Calculated properties

According to r²SCAN, the Ca-Ag-Zn-Ga compound CaAgZnGa2 (space group I-4m2) has a compression modulus of 67 GPa.